When gaseous FeBr(CO) (name: bromo(carbonyl)iron) is calculated with ωB97M-V//ωB97X-D3(BJ) (remark: spin-contaminated), the Fe 3d share of the extra electron's orbital in the relaxed anion is 56 %, the Fe 4s share of the extra electron's orbital in the relaxed anion is 41 % and the root-mean-square radius of the extra electron's orbital in the relaxed anion is 1.5 Å.
We ran ωB97M-V//ωB97X-D3(BJ) on gaseous Fe(CO)2(NO) (name: dicarbonyl(nitrosyl)iron) (remark: a ground state's spin is unsure; spin-contaminated) and found that its Fe 3d share of the extra electron's orbital in the relaxed anion is 93 %, its Fe 4s share of the extra electron's orbital in the relaxed anion is 6 % and its root-mean-square radius of the extra electron's orbital in the relaxed anion is 0.8 Å.